Relaxed structures from a DFT study of interstitial Ar in MgZn3Se4 (P-43m)

They can include metastable forms and reference structures, such as a clean host or a free molecule. Learned potentials proposed many of the starting structures, and made any amorphous part.

A periodic cell (ArMg12Se48Zn36, charge +2), relaxed in r2SCAN:
97
Lattice="5.7376 11.4751 5.7376 5.7376 5.7376 -11.4751 -5.7376 11.4751 -5.7376" pbc="T T T"
Se 1.457 15.708 -12.967
Se 4.192 18.608 -12.963
Se 4.181 24.449 -12.915
Zn 2.993 8.661 -11.574
Zn 2.873 14.332 -11.5
Mg 0.041 17.2 -11.474
Mg 5.717 17.218 -11.49
Zn 2.834 20.035 -11.477
Zn -2.742 14.301 -11.418
Mg 5.58 22.944 -11.423
Se 4.372 10.003 -10.076
Se 1.475 12.933 -10.034
Se 7.18 13.005 -9.974
Se 4.256 15.75 -10.02
Se -1.435 15.763 -9.989
Se 1.46 18.672 -9.966
Se 7.167 18.695 -10.014
Se 4.225 21.399 -9.969
Zn 2.938 11.434 -8.764
Zn 0.261 8.854 -8.686
Zn -0.027 14.314 -8.655
Zn 3.016 5.776 -8.603
Zn 5.782 8.611 -8.622
Zn 8.555 11.498 -8.607
Zn 5.736 14.44 -8.584
Zn 2.884 17.198 -8.623
Zn 5.723 20.05 -8.572
Zn 0.015 20.082 -8.563
Zn 2.881 22.87 -8.576
Zn 5.735 25.79 -8.619
Zn 8.488 17.246 -8.54
Se 4.3 12.857 -7.323
Se 4.339 7.241 -7.176
Se 7.216 10.003 -7.198
Se 1.605 10.141 -7.163
Se -1.471 12.931 -7.222
Se 1.42 15.755 -7.231
Se 7.226 21.471 -7.238
Se 4.285 24.377 -7.228
Se 4.225 18.654 -7.142
Se 1.433 21.5 -7.145
Se 7.07 15.85 -7.043
Zn 2.381 13.814 -6.264
Zn -2.9 14.332 -5.78
Mg -0.117 17.191 -5.775
Mg 5.762 22.933 -5.771
Mg 0.104 5.713 -5.717
Zn 2.917 8.618 -5.723
Mg -0.066 11.426 -5.739
Mg 5.729 11.44 -5.735
Zn 8.569 14.416 -5.711
Zn 2.858 20.1 -5.714
Mg 5.749 17.505 -5.504
Ar 4.434 14.921 -4.771
Se 1.512 7.231 -4.266
Se -1.504 9.926 -4.321
Se -4.269 12.928 -4.3
Se 1.403 12.919 -4.266
Se 7.246 12.893 -4.261
Se -1.547 15.748 -4.283
Se 10.042 15.744 -4.284
Se 1.228 18.802 -4.334
Se 4.296 21.48 -4.277
Se 4.295 10.009 -4.238
Se 7.424 18.823 -4.229
Zn 2.879 5.75 -2.871
Zn 0.005 8.588 -2.882
Zn -2.915 11.42 -2.917
Zn 2.874 11.448 -2.89
Zn -0.18 14.29 -2.904
Zn 2.137 17.205 -2.882
Se 4.492 17.158 -2.91
Zn 2.88 22.95 -2.898
Zn -0.18 20.165 -2.834
Zn 6.197 14.001 -2.423
Se 1.47 4.272 -1.509
Se -1.469 7.203 -1.493
Se 4.23 7.238 -1.472
Se 1.446 10.03 -1.495
Se 4.246 12.981 -1.475
Se 1.43 21.487 -1.528
Se 1.236 15.63 -1.393
Se 7.404 15.766 -1.395
Se 4.601 18.975 -1.372
Mg 0.056 5.788 -0.033
Zn 2.821 8.624 -0.006
Zn 2.86 14.374 0.038
Zn 2.687 20.124 0.016
Mg 5.665 11.47 0.061
Se 7.226 12.934 1.434
Se 4.284 15.775 1.422
Se 1.433 18.624 1.434
Se 4.13 10.062 1.498
Zn 5.763 14.352 2.812
Zn 2.881 17.208 2.849
Se 4.293 12.944 4.194
Mg 5.73 11.494 5.7

A periodic cell (ArMg6Se24Zn18), relaxed in r2SCAN with forces of up to 0.12 eV/Å left:
49
Lattice="-5.7376 -5.7376 5.7376 -5.7376 5.7376 5.7376 -5.7376 0 -11.4751" pbc="T T T"
Zn -8.529 0.03 -8.574
Se -7.158 1.492 -7.16
Zn -8.766 -2.962 -5.882
Zn -8.612 2.871 -5.75
Mg -11.461 -0.007 -5.741
Mg -5.721 -0.023 -5.715
Se -7.364 -1.536 -4.494
Se -10.064 -4.316 -4.289
Se -12.92 -1.442 -4.253
Se -10.016 1.482 -4.279
Se -4.276 1.426 -4.203
Se -12.841 4.246 -4.11
Zn -11.477 -2.878 -2.882
Zn -8.649 0.021 -2.917
Zn -2.685 0.096 -2.833
Zn -11.472 2.78 -2.776
Zn -5.748 2.869 -2.848
Ar -6.654 -1.575 -1.539
Se -9.994 -1.506 -1.494
Se -12.978 1.379 -1.459
Se -15.757 -1.44 -1.426
Se -7.206 1.514 -1.437
Se -10.048 4.185 -1.406
Se -3.751 -1.177 -1.176
Mg -11.458 -0.077 -0.039
Mg -0.103 -0.023 -0.002
Zn -8.576 2.898 0.043
Zn -8.67 -2.896 0.092
Mg -5.547 0.127 0.086
Se -12.945 -1.495 1.458
Se -7.215 -1.397 1.509
Se -10.002 1.415 1.462
Se -7.161 4.279 1.483
Se -4.173 1.585 1.58
Zn -12.026 2.296 2.356
Zn -5.686 -2.778 2.803
Zn -14.498 -0.17 2.81
Zn -5.73 2.904 2.923
Zn -8.602 -0.022 2.955
Se -4.267 -1.411 4.213
Se -7.074 -4.117 4.26
Se -10 -1.494 4.286
Se -13.124 1.215 4.259
Se -7.177 1.464 4.285
Zn -8.543 -2.844 5.741
Mg -11.448 -0.016 5.725
Zn -8.45 2.872 5.833
Se -9.994 1.489 7.172
Zn -8.654 -0.026 8.578

A periodic cell (ArMg6Se24Zn18, charge +2), relaxed in r2SCAN with forces of up to 0.14 eV/Å left:
49
Lattice="-5.7376 -5.7376 5.7376 -5.7376 5.7376 5.7376 -5.7376 0 -11.4751" pbc="T T T"
Zn -8.494 -0.07 -8.576
Se -7.159 1.488 -7.265
Zn -8.671 -2.867 -5.792
Mg -5.73 0.025 -5.78
Zn -8.512 2.787 -5.703
Se -7.305 -1.377 -4.399
Se -10.012 -4.278 -4.306
Se -10.032 1.485 -4.308
Se -12.888 4.255 -4.298
Se -4.271 1.405 -4.221
Zn -5.916 -2.717 -3.004
Zn -11.458 -2.845 -2.945
Zn -14.214 0.043 -2.915
Zn -8.693 -0.041 -2.908
Zn -5.801 2.813 -2.882
Zn -11.447 2.879 -2.881
Zn -3.161 0.085 -2.486
Se -7.282 -4.143 -1.614
Se -10.045 -1.488 -1.474
Se -7.276 1.417 -1.492
Se -12.939 1.537 -1.501
Se -9.986 4.261 -1.457
Se -15.504 -1.385 -1.389
Se -4.52 -1.487 -1.324
Zn -8.963 2.476 -0.182
Mg -11.629 -0.087 -0.083
Zn -8.664 -2.901 -0.006
Mg -5.887 0.097 0.136
Se -4.086 1.367 1.403
Se -12.952 -1.519 1.501
Se -7.301 -1.495 1.475
Se -10.259 1.365 1.489
Se -7.416 3.067 2.672
Zn -8.87 -0.243 2.759
Zn -14.348 -0.023 2.82
Zn -5.07 2.96 2.805
Zn -5.812 -2.839 2.859
Se -4.307 -1.449 4.198
Se -7.184 -4.31 4.252
Se -10.11 -1.596 4.338
Se -7.679 1.403 4.322
Mg -10.86 0.693 5.034
Mg -5.71 0.08 5.63
Zn -8.505 -2.87 5.716
Zn -8.796 3.001 5.98
Ar -12.927 -0.653 6.385
Se -7.164 -1.401 7.105
Se -10.086 1.432 7.294
Mg -11.441 -0.027 11.437

A periodic cell (ArMg6Se24Zn18, charge +1, atomic moments summing to 0.7 μB), relaxed in r2SCAN:
49
Lattice="-5.7376 -5.7376 5.7376 -5.7376 5.7376 5.7376 -5.7376 0 -11.4751" pbc="T T T"
Se -7.184 -1.461 -9.953
Zn -8.559 -0.012 -8.553
Se -7.159 1.444 -7.2
Se -9.842 -1.472 -7.038
Zn -8.617 2.812 -5.806
Mg -5.791 -0.089 -5.692
Mg -11.422 0.038 -5.734
Zn -8.523 -2.98 -5.638
Se -10.046 -4.338 -4.285
Se -9.986 1.488 -4.253
Se -7.193 -1.533 -4.177
Zn -11.636 -2.911 -3.052
Zn -8.622 -0.006 -2.891
Zn -2.827 -0.044 -2.905
Zn -5.766 2.867 -2.915
Zn -11.494 2.827 -2.841
Se -10.197 -1.525 -1.654
Se -15.727 -1.453 -1.469
Se -4.245 -1.444 -1.462
Se -12.936 1.418 -1.464
Se -7.165 1.458 -1.474
Se -10.036 4.213 -1.435
Zn -9.21 -3.519 -0.682
Ar -7.34 -1.697 -0.33
Mg -11.477 -0.061 -0.01
Zn -8.579 2.836 -0.021
Mg -5.531 0.199 0.069
Se -10.002 -4.303 1.44
Se -12.951 -1.559 1.384
Se -9.977 1.42 1.449
Se -4.1 1.595 1.54
Se -7.199 4.222 1.465
Se -6.642 -0.861 2.281
Zn -14.432 -0.219 2.737
Zn -11.417 2.813 2.87
Zn -5.697 2.9 2.878
Zn -5.571 -2.905 3.097
Zn -8.702 0.14 3.072
Se -12.968 1.216 4.076
Se -7.218 -4.276 4.25
Se -10.062 -1.472 4.258
Se -7.178 1.602 4.378
Zn -8.563 -2.799 5.668
Mg -5.775 5.703 5.714
Mg -11.514 -0.014 5.765
Zn -8.621 2.963 5.823
Se -7.246 -1.383 7.118
Se -10.052 1.514 7.206
Zn -8.639 0.022 8.591

A periodic cell (ArMg6Se24Zn18, charge +2), relaxed in HSE06 with forces of up to 0.18 eV/Å left:
49
Lattice="-5.7376 -5.7376 5.7376 -5.7376 5.7376 5.7376 -5.7376 0 -11.4751" pbc="T T T"
Zn -8.445 -0.016 -8.713
Se -7.125 1.456 -7.284
Se -9.788 -1.473 -7.232
Mg -5.798 -0.075 -5.768
Mg -11.303 -0.006 -5.833
Zn -8.568 2.819 -5.843
Zn -8.497 -2.938 -5.733
Se -10.001 -4.298 -4.357
Se -7.252 -1.451 -4.267
Se -4.346 1.388 -4.266
Se -9.943 1.472 -4.322
Zn -11.485 -2.876 -3.012
Zn -14.157 -0.001 -2.971
Zn -2.912 -0.065 -2.87
Zn -8.65 -0.022 -2.903
Zn -5.901 2.744 -2.889
Zn -11.407 2.852 -2.939
Zn -5.859 -2.747 -2.793
Se -10.099 -1.461 -1.529
Se -15.576 -1.327 -1.496
Se -12.871 1.481 -1.544
Se -10.022 4.271 -1.504
Se -4.424 -1.338 -1.356
Se -7.291 1.375 -1.405
Zn -9.154 -3.397 -0.526
Mg -11.558 -0.02 -0.034
Zn -8.65 2.866 -0.034
Mg -5.75 0.281 0.237
Ar -7.024 -2.283 0.929
Se -12.942 -1.551 1.397
Se -10.248 1.615 1.408
Se -4.043 1.594 1.444
Se -7.264 4.211 1.494
Zn -14.392 -0.12 2.712
Zn -5.448 3.114 2.734
Zn -9.323 -0.009 2.827
Se -6.951 -0.044 2.822
Zn -5.214 -3.255 3.195
Se -7.174 -4.259 4.149
Se -13 1.34 4.133
Se -10.224 -1.599 4.316
Se -6.849 1.785 4.32
Zn -8.477 -2.783 5.611
Mg -11.636 -0.051 5.75
Zn -8.731 2.964 5.711
Se -7.09 -1.412 7.045
Se -9.942 1.344 7.069
Se -7.136 4.209 7.076
Mg -11.469 0.001 11.394

A periodic cell (ArMg6Se24Zn18, charge +1, net moment 1 μB), relaxed in HSE06 with forces of up to 0.13 eV/Å left:
49
Lattice="-5.7376 -5.7376 5.7376 -5.7376 5.7376 5.7376 -5.7376 0 -11.4751" pbc="T T T"
Zn -8.569 -0.039 -8.596
Se -7.174 1.454 -7.222
Se -9.988 4.221 -7.215
Zn -8.617 -2.823 -5.775
Mg -5.732 -0.007 -5.755
Zn -8.537 2.868 -5.754
Mg -11.382 0.032 -5.675
Mg -11.424 5.686 -5.741
Se -9.99 -4.238 -4.346
Se -12.852 -1.519 -4.307
Se -7.323 -1.335 -4.275
Se -9.973 1.536 -4.254
Se -4.275 1.418 -4.248
Zn -11.422 -2.903 -2.866
Zn -2.836 -0.022 -2.866
Zn -5.728 2.805 -2.851
Zn -11.506 2.918 -2.931
Zn -8.701 0.083 -2.775
Zn -5.907 -2.661 -2.67
Se -10.029 4.443 -1.668
Se -13.064 1.525 -1.63
Se -7.212 -4.297 -1.47
Se -10.031 -1.468 -1.418
Se -4.249 -1.438 -1.415
Se -7.251 1.495 -1.376
Mg -11.66 0.105 -0.169
Zn -8.639 3.134 -0.158
Zn -8.613 -2.94 0.03
Mg -5.732 0 0.053
Se -10.779 2.394 0.915
Se -12.847 -1.457 1.44
Se -6.933 -1.752 1.473
Ar -9.431 -0.001 1.461
Se -4.252 1.405 1.507
Se -7.193 4.246 1.467
Zn -14.286 0.07 2.71
Zn -5.701 2.823 2.849
Zn -5.515 -3.109 2.922
Zn -7.92 -0.729 3.437
Se -7.149 -4.343 4.283
Se -4.283 -1.459 4.255
Se -7.167 1.401 4.269
Se -9.957 -1.629 4.381
Mg -11.471 -0.057 5.702
Zn -8.619 2.805 5.734
Zn -8.53 -3.014 5.833
Se -9.931 1.308 7.134
Se -7.231 4.268 7.136
Zn -8.576 -0.136 8.545

A periodic cell (ArMg6Se24Zn18), relaxed in HSE06:
49
Lattice="-5.7376 -5.7376 5.7376 -5.7376 5.7376 5.7376 -5.7376 0 -11.4751" pbc="T T T"
Se -7.236 1.436 -7.236
Zn -8.736 -2.786 -5.852
Zn -8.64 2.803 -5.766
Mg -5.77 0.013 -5.748
Se -10.13 -4.284 -4.286
Se -7.241 -1.387 -4.271
Se -10.045 1.441 -4.292
Zn -11.551 -2.884 -2.897
Zn -8.634 0.027 -2.869
Zn -2.846 0.001 -2.907
Zn -5.743 2.795 -2.876
Zn -11.514 2.851 -2.941
Zn -5.658 -2.785 -2.777
Se -12.991 1.451 -1.626
Se -10.003 -1.526 -1.521
Se -7.209 1.44 -1.458
Se -7.228 -4.284 -1.387
Se -4.22 -1.411 -1.426
Se -10.087 4.175 -1.409
Mg -11.431 -0.085 -0.078
Zn -8.628 -2.882 0.022
Mg -5.758 -0.003 0.016
Zn -8.554 2.848 0.02
Ar -12.859 1.345 1.344
Se -1.479 -1.455 1.426
Se -4.289 1.477 1.44
Se -10.015 -4.305 1.454
Se -12.973 -1.63 1.464
Se -7.215 -1.481 1.453
Se -9.887 1.453 1.486
Se -7.18 4.266 1.468
Zn -5.763 -2.9 2.813
Zn -2.877 0.009 2.805
Zn -8.565 -0.023 2.887
Zn -5.733 2.86 2.873
Zn -14.468 -0.129 2.956
Se -7.212 -4.27 4.233
Se -10.025 -1.486 4.231
Se -4.346 -1.417 4.177
Se -7.196 1.467 4.278
Se -4.268 4.259 4.255
Zn -8.635 -2.886 5.686
Mg -11.472 -0.031 5.719
Mg -5.771 -0.015 5.739
Zn -8.597 2.849 5.737
Mg -5.765 5.723 5.68
Se -7.245 -1.495 7.154
Se -10.032 1.458 7.157
Zn -8.646 -0.03 8.527

A periodic cell (ArMg6Se24Zn18, charge -2), relaxed in HSE06 with forces of up to 0.14 eV/Å left:
49
Lattice="-5.7376 -5.7376 5.7376 -5.7376 5.7376 5.7376 -5.7376 0 -11.4751" pbc="T T T"
Se -7.202 -1.479 -9.922
Se -7.293 1.296 -7.101
Zn -8.456 2.996 -5.787
Mg -5.78 0.032 -5.475
Mg -11.375 0.038 -5.34
Zn -9.874 -2.223 -5.034
Se -9.775 1.718 -4.288
Se -10.175 -4.511 -4.185
Zn -9.107 -0.626 -3.46
Se -6.695 -0.852 -3.328
Zn -11.312 2.955 -2.881
Zn -2.884 -0.043 -2.807
Zn -11.593 -3.064 -2.745
Se -12.307 0.838 -2.275
Se -10.056 -1.724 -1.372
Se -7.303 1.704 -1.443
Se -4.083 -1.552 -1.299
Se -10.055 4.365 -1.298
Mg -5.86 0.008 -0.337
Mg -11.327 0.021 -0.119
Zn -8.544 -2.96 0.018
Zn -8.544 2.989 0.102
Ar -13.073 2.614 0.168
Se -7.178 -1.425 1.335
Se -12.835 -1.317 1.428
Se -4.377 1.333 1.377
Se -9.942 1.473 1.493
Se -9.934 -4.222 1.566
Se -7.13 4.294 1.594
Zn -5.802 -2.878 2.743
Zn -11.5 -2.813 2.916
Zn -14.33 -0.055 2.93
Zn -2.985 -0.05 2.867
Zn -8.499 -0.002 2.866
Zn -5.698 2.742 2.897
Zn -11.334 2.838 3.001
Se -4.509 -1.433 4.144
Se -7.171 -4.312 4.226
Se -9.92 -1.458 4.247
Se -12.868 1.381 4.3
Se -7.085 1.345 4.386
Zn -8.67 -3.029 5.677
Mg -11.426 -0.102 5.743
Mg -5.802 5.615 5.689
Zn -8.457 2.763 5.835
Se -7.262 -1.744 7.133
Se -10.012 1.413 7.176
Zn -8.624 -0.125 8.48
Se -9.988 -1.493 9.959

A periodic cell (ArMg6Se24Zn18, charge -4), relaxed in HSE06 with forces of up to 0.12 eV/Å left:
49
Lattice="-5.7376 -5.7376 5.7376 -5.7376 5.7376 5.7376 -5.7376 0 -11.4751" pbc="T T T"
Zn -8.606 -0.103 -8.592
Se -7.135 1.331 -7.39
Zn -8.503 2.704 -5.995
Mg -11.336 5.609 -5.764
Mg -5.712 -0.017 -5.737
Zn -9.408 -2.445 -4.898
Se -9.997 1.492 -4.449
Se -7.201 -1.414 -4.261
Se -12.885 4.264 -4.304
Zn -11.002 -1.717 -3.305
Zn -2.85 -0.109 -2.852
Zn -8.569 0.157 -2.917
Zn -11.444 2.753 -2.94
Zn -6.564 -2.445 -2.059
Ar -9.75 -3.885 -1.718
Se -13.043 1.668 -1.571
Se -4.201 -1.556 -1.453
Se -7.049 1.495 -1.475
Se -9.995 4.142 -1.482
Se -10.251 -0.649 -1.243
Zn -8.189 -1.723 -0.49
Mg -5.761 -0.183 -0.039
Zn -8.557 2.752 -0.016
Mg -11.973 0.502 0.439
Se -15.028 0.842 0.907
Se -12.719 -1.845 1.25
Se -9.793 -4.404 1.421
Se -4.278 1.327 1.407
Se -7.141 4.224 1.435
Se -9.98 1.677 1.546
Se -7.233 -1.28 1.739
Zn -14.178 -0.53 2.728
Zn -11.225 -3.046 2.775
Zn -5.723 2.758 2.785
Zn -5.803 -2.879 2.879
Zn -8.756 0.175 2.949
Se -12.386 0.842 3.618
Se -4.257 4.157 4.137
Se -4.27 -1.568 4.222
Se -7.121 -4.384 4.316
Se -9.906 -1.598 4.279
Se -7.16 1.474 4.333
Zn -8.564 -2.997 5.749
Mg -11.432 -0.116 5.659
Mg -5.721 -0.14 5.707
Zn -8.569 2.864 5.776
Se -7.478 -1.307 7.145
Se -10.13 1.501 7.135
Zn -8.691 0.158 8.669

A periodic cell (ArMg6Se24Zn18, charge -3, net moment 1 μB), relaxed in HSE06:
49
Lattice="-5.7376 -5.7376 5.7376 -5.7376 5.7376 5.7376 -5.7376 0 -11.4751" pbc="T T T"
Se -7.284 1.311 -7.128
Zn -8.457 2.975 -5.782
Mg -5.812 0.043 -5.451
Mg -11.356 0.006 -5.375
Zn -10.076 -2.324 -5.068
Se -9.788 1.699 -4.284
Se -12.894 4.262 -4.208
Se -10.084 -4.586 -4.095
Zn -9.113 -0.72 -3.556
Se -6.685 -0.851 -3.27
Zn -11.319 2.931 -2.864
Zn -11.571 -3.059 -2.799
Zn -2.854 -0.036 -2.802
Se -12.392 0.871 -2.231
Se -10.043 -1.715 -1.39
Se -7.318 1.757 -1.44
Se -4.047 -1.558 -1.299
Se -10.107 4.311 -1.222
Mg -5.88 0.001 -0.423
Mg -11.338 0.015 -0.133
Zn -8.546 -2.951 0.003
Zn -8.561 2.986 0.146
Ar -13.095 2.666 0.215
Se -7.193 -1.393 1.31
Se -4.392 1.357 1.312
Se -12.806 -1.366 1.413
Se -9.954 1.459 1.508
Se -9.911 -4.233 1.555
Se -7.109 4.287 1.604
Zn -5.795 -2.801 2.756
Zn -2.967 -0.019 2.791
Zn -11.479 -2.826 2.893
Zn -8.495 0.007 2.867
Zn -5.67 2.737 2.897
Zn -14.298 -0.166 3.003
Zn -11.324 2.829 3.027
Se -4.439 -1.393 4.117
Se -7.151 -4.289 4.22
Se -9.93 -1.445 4.229
Se -12.849 1.373 4.331
Se -4.267 4.241 4.256
Se -7.082 1.356 4.382
Zn -8.67 -3.006 5.653
Mg -5.751 5.691 5.719
Mg -11.393 -0.089 5.775
Zn -8.432 2.769 5.853
Se -7.317 -1.701 7.132
Se -10.025 1.474 7.196
Zn -8.689 -0.134 8.456

A periodic cell (ArMg6Se24Zn18, charge -1, net moment 1 μB), relaxed in HSE06 with forces of up to 0.13 eV/Å left:
49
Lattice="-5.7376 -5.7376 5.7376 -5.7376 5.7376 5.7376 -5.7376 0 -11.4751" pbc="T T T"
Zn -8.554 0.001 -8.54
Se -7.08 1.326 -7.098
Zn -8.521 2.805 -5.757
Zn -8.593 -2.778 -5.746
Mg -5.645 -0.418 -5.684
Mg -11.407 5.689 -5.747
Se -10.011 -4.197 -4.35
Se -10.108 1.516 -4.35
Se -4.3 1.349 -4.335
Se -12.859 -1.56 -4.211
Se -7.481 -1.272 -4.159
Zn -14.294 -0.074 -2.91
Zn -2.85 -0.008 -2.889
Zn -5.751 2.749 -2.901
Zn -11.487 2.956 -2.943
Zn -5.877 -2.626 -2.824
Zn -8.855 0.125 -2.791
Zn -11.434 -2.935 -2.75
Se -9.889 4.442 -1.8
Se -13.03 1.548 -1.596
Se -15.675 -1.501 -1.468
Se -4.279 -1.391 -1.44
Se -7.279 1.453 -1.436
Se -10.066 -1.44 -1.34
Zn -8.553 3.101 -0.164
Mg -11.515 0.261 -0.056
Zn -8.599 -2.97 -0.023
Mg -5.76 0.022 0.048
Se -10.711 2.587 0.751
Se -7.008 -1.724 1.386
Se -12.812 -1.464 1.359
Se -1.502 -1.411 1.417
Se -7.148 4.322 1.437
Se -4.27 1.402 1.559
Ar -9.634 -0.015 1.837
Zn -14.216 0.106 2.613
Zn -5.563 -3.036 2.851
Zn -5.725 2.886 2.879
Zn -7.733 -1.037 3.717
Se -4.265 -1.469 4.237
Se -12.887 1.456 4.185
Se -7.241 1.506 4.194
Se -7.137 -4.345 4.267
Se -10.062 -1.764 4.434
Mg -11.425 -0.026 5.656
Mg -5.825 -0.03 5.666
Zn -8.584 2.884 5.687
Zn -8.522 -3.022 5.862
Se -9.902 1.357 7.114

A periodic cell (ArMg6Se24Zn18, charge +3, net moment 1 μB), relaxed in HSE06 with forces of up to 0.12 eV/Å left:
49
Lattice="-5.7376 -5.7376 5.7376 -5.7376 5.7376 5.7376 -5.7376 0 -11.4751" pbc="T T T"
Se -7.228 1.415 -7.227
Se -10.112 4.155 -7.05
Mg -5.792 -0.053 -5.786
Zn -8.486 2.838 -5.757
Zn -9.023 -2.516 -5.349
Se -9.742 1.165 -4.418
Se -7.121 -1.578 -4.28
Se -4.357 1.407 -4.287
Se -10.044 -4.345 -4.194
Zn -2.983 -0.02 -2.865
Zn -10.448 2.736 -2.918
Zn -11.522 -2.926 -2.819
Zn -8.419 -0.155 -2.779
Zn -5.725 2.759 -2.78
Se -12.593 3.627 -2.393
Se -9.97 -1.559 -1.505
Se -7.157 -4.26 -1.392
Se -4.325 -1.48 -1.417
Se -7.171 1.377 -1.392
Se -9.73 4.335 -1.304
Ar -13.049 0.784 -1.033
Zn -8.629 -2.956 0.051
Mg -5.781 -0.098 0.104
Zn -8.441 2.739 0.162
Mg -11.078 -0.447 0.4
Se -1.889 -1.196 1.358
Se -7.269 -1.538 1.526
Se -9.971 1.44 1.536
Se -4.489 1.581 1.476
Se -7.233 4.309 1.549
Se -12.955 -1.564 1.571
Zn -8.626 -0.08 2.948
Zn -14.19 0.082 2.888
Zn -11.44 2.798 2.937
Zn -5.895 -2.942 2.957
Zn -3.215 0.265 2.987
Zn -5.909 2.868 2.975
Se -7.329 -4.346 4.328
Se -10.068 -1.496 4.318
Se -4.411 -1.463 4.298
Se -7.294 1.427 4.344
Mg -5.757 -5.675 5.728
Zn -8.691 -2.912 5.743
Zn -8.794 2.722 5.702
Mg -11.501 -0.031 5.785
Mg -5.881 -0.008 5.793
Se -7.24 -1.557 7.229
Se -10.071 1.434 7.332
Zn -9.063 -0.489 8.318

A periodic cell (ArMg6Se24Zn18, charge +3, net moment 1 μB), relaxed in DD-RSH-CAM:
49
Lattice="-5.7376 -5.7376 5.7376 -5.7376 5.7376 5.7376 -5.7376 0 -11.4751" pbc="T T T"
Se -7.219 1.41 -7.232
Se -10.11 4.154 -7.038
Mg -5.795 -0.049 -5.774
Zn -8.484 2.827 -5.758
Zn -9.012 -2.52 -5.376
Se -9.752 1.148 -4.431
Se -7.104 -1.596 -4.289
Se -4.365 1.414 -4.289
Se -10.035 -4.345 -4.214
Se -12.97 -1.551 -4.24
Zn -2.985 -0.013 -2.862
Zn -10.432 2.716 -2.911
Zn -11.511 -2.93 -2.825
Zn -8.415 -0.167 -2.792
Zn -5.727 2.762 -2.767
Se -12.606 3.602 -2.396
Se -9.98 -1.549 -1.499
Se -7.153 -4.268 -1.39
Se -4.324 -1.467 -1.404
Se -7.187 1.372 -1.394
Se -9.75 4.348 -1.303
Ar -13.051 0.779 -1.029
Zn -8.627 -2.955 0.045
Mg -5.787 -0.089 0.103
Zn -8.449 2.749 0.161
Mg -11.088 -0.449 0.4
Se -1.865 -1.196 1.368
Se -7.273 -1.528 1.52
Se -9.983 1.435 1.521
Se -4.492 1.583 1.474
Se -7.231 4.324 1.543
Se -12.955 -1.566 1.571
Zn -5.902 -2.946 2.949
Zn -8.623 -0.066 2.948
Zn -14.194 0.086 2.884
Zn -11.428 2.798 2.946
Zn -3.216 0.259 2.985
Zn -5.912 2.877 2.976
Se -7.319 -4.353 4.341
Se -10.065 -1.482 4.322
Se -4.432 -1.461 4.29
Se -7.289 1.433 4.355
Mg -5.75 -5.682 5.732
Zn -8.686 -2.909 5.747
Zn -8.792 2.727 5.714
Mg -11.499 -0.026 5.786
Mg -5.888 -0.014 5.79
Se -10.073 1.43 7.332
Zn -9.054 -0.48 8.333

A periodic cell (ArMg6Se24Zn18, charge +2), relaxed in DD-RSH-CAM with forces of up to 0.28 eV/Å left:
49
Lattice="-5.7376 -5.7376 5.7376 -5.7376 5.7376 5.7376 -5.7376 0 -11.4751" pbc="T T T"
Zn -8.438 -0.016 -8.716
Se -7.112 1.451 -7.278
Se -9.788 -1.464 -7.23
Mg -5.797 -0.074 -5.762
Mg -11.297 -0.008 -5.834
Zn -8.567 2.821 -5.847
Zn -8.496 -2.937 -5.73
Se -10.009 -4.301 -4.359
Se -7.246 -1.444 -4.27
Se -4.349 1.381 -4.262
Se -9.946 1.47 -4.328
Zn -11.484 -2.866 -3.01
Zn -14.161 0.004 -2.98
Zn -2.92 -0.069 -2.861
Zn -8.65 -0.018 -2.9
Zn -5.901 2.739 -2.882
Zn -11.406 2.856 -2.938
Zn -5.855 -2.744 -2.79
Se -10.096 -1.452 -1.513
Se -15.584 -1.315 -1.49
Se -12.871 1.479 -1.542
Se -10.026 4.283 -1.496
Se -7.286 1.363 -1.39
Se -4.439 -1.328 -1.337
Zn -9.149 -3.399 -0.521
Mg -11.56 -0.017 -0.037
Zn -8.651 2.866 -0.033
Mg -5.749 0.282 0.247
Ar -7.034 -2.282 0.934
Se -12.93 -1.548 1.391
Se -10.258 1.613 1.395
Se -4.037 1.591 1.44
Se -7.265 4.213 1.495
Zn -14.386 -0.118 2.711
Zn -5.447 3.113 2.73
Se -6.942 -0.052 2.816
Zn -9.325 -0.01 2.824
Zn -5.222 -3.246 3.187
Se -7.172 -4.271 4.15
Se -12.987 1.337 4.14
Se -10.234 -1.594 4.328
Se -6.847 1.757 4.304
Zn -8.475 -2.782 5.602
Zn -8.728 2.952 5.694
Mg -11.642 -0.053 5.754
Se -7.084 -1.404 7.033
Se -9.955 1.342 7.056
Se -7.133 4.203 7.061
Mg -11.473 0.001 11.395

A periodic cell (ArMg6Se24Zn18), relaxed in DD-RSH-CAM:
49
Lattice="-5.7376 -5.7376 5.7376 -5.7376 5.7376 5.7376 -5.7376 0 -11.4751" pbc="T T T"
Se -7.228 1.429 -7.23
Zn -8.728 -2.793 -5.848
Zn -8.64 2.803 -5.768
Mg -5.769 0.012 -5.749
Se -10.135 -4.292 -4.293
Se -7.233 -1.382 -4.278
Se -10.05 1.434 -4.299
Se -4.284 1.425 -4.292
Zn -11.548 -2.883 -2.896
Zn -8.635 0.027 -2.867
Zn -2.848 0 -2.908
Zn -5.741 2.796 -2.875
Zn -11.511 2.853 -2.94
Zn -5.663 -2.792 -2.784
Se -12.984 1.444 -1.618
Se -10.014 -1.515 -1.511
Se -7.201 1.433 -1.453
Se -7.222 -4.292 -1.382
Se -4.231 -1.407 -1.422
Se -10.092 4.185 -1.405
Mg -11.439 -0.077 -0.07
Zn -8.63 -2.88 0.02
Mg -5.757 -0.003 0.015
Zn -8.555 2.85 0.017
Se -7.208 -1.475 1.445
Se -1.472 -1.45 1.419
Ar -12.866 1.353 1.352
Se -4.295 1.47 1.434
Se -12.967 -1.621 1.458
Se -9.895 1.446 1.478
Se -7.173 4.271 1.461
Zn -5.761 -2.9 2.814
Zn -2.877 0.008 2.807
Zn -14.463 -0.123 2.95
Zn -8.565 -0.023 2.887
Zn -5.733 2.859 2.873
Se -7.206 -4.278 4.239
Se -10.033 -1.479 4.238
Se -4.35 -1.413 4.188
Se -7.19 1.46 4.284
Se -4.275 4.266 4.263
Zn -8.635 -2.887 5.686
Mg -11.472 -0.031 5.72
Mg -5.77 -0.016 5.737
Zn -8.599 2.849 5.735
Mg -5.766 5.724 5.681
Se -7.237 -1.49 7.146
Se -10.037 1.451 7.151
Zn -8.646 -0.031 8.527
